Simulation summary

- L12 Pt$_{3}$Ni, strained +4.5% in shear between [110] and [001]: r²SCAN lowest zone-centre optic mode frequency (negative when imaginary) 107.2 cm^-1
- CaB$_{2}$C$_{2}$ (I4/mcm): PBEsol lowest zone-centre optic mode frequency (negative when imaginary) 206.6 cm^-1, lattice thermal conductivity (κ$_{xx}$ + κ$_{yy}$ + κ$_{zz}$)/3 at 300 K 31.94 W/mK, κ$_{L}$ perpendicular to c at 300 K 40.99 W/mK, lattice contribution to the c-axis thermal conductivity at 300 K 13.83 W/mK, Tr(κ$_{L}$)/3 at 300 K with zero isotopic mass variance 35.33 W/mK